DFT results

p(2×2) asymmetric-dimer reconstruction of bare Si(100), etch step NF3(g) → F (on 1 Si) + NF2 (on 1 Si) (NF3 breaking its N-F bond), 1.18 nm² cell by rev-vdW-DF2//r2SCAN+rVV10 (remark: not checked against measurements) → barrier height measured from the adsorbed state 0.01 eV, saddle-point energy relative to the separated reactants -0.19 eV, backward reaction barrier 4.28 eV, overall barrier (largest rise from any state to a later one) 0.01 eV
(0001) face of alpha-quartz SiO2 bearing 9.7 fluorine atoms per square nanometer, etch step (*O)2SiF2 + HF(g) → (*O)SiF3 + *OH (HF breaking the Si-O back bond), 1.44 nm² cell by RPBE//r2SCAN+rVV10 (remark: r2SCAN+rVV10 missed its lab check on barriers) → barrier height ΔE‡ above the adsorbed pre-reaction complex 1.26 eV, saddle-point energy relative to the separated-reactant asymptote 1.26 eV, ΔE‡_rev 0.99 eV